Computed values

compound & symmetry & system & method & remark & isotropic ⁵¹V hyperfine coupling constant [MHz] & vanadium-51 axial hyperfine parameter b (with A∥ = a + 2b) [MHz] \\
\hline
4H-SiC & P6$_3$mc & vanadium incorporated on the Si sublattice paired with As incorporated on the Si sublattice, 4H polytype, charge +1, spin 1/2, on the hexagonal site of Si and the quasi-cubic site of Si, about Cs symmetry, nucleus: V with 4 C at 1.94 to 2.02 Å, part of the defect and with the most spin & HSE06 & transition-metal guests' couplings missed their lab check; the orbital term is left out, and may be large & -65.8 & 86.6 \\